According to r2SCAN+rVV10, a parallel bilayer of trigonal prismatic MoSe2 with metal over metal and anion over anion (8 GPa out-of-plane compression, bottom-to-top site notation, anions capitalized) (remark: not checked against measurements) has an enthalpy relative to AbA BcB stacking of 342.69 meV per unit cell and a perpendicular distance between facing atomic planes of neighbouring layers of 3.281 angstrom.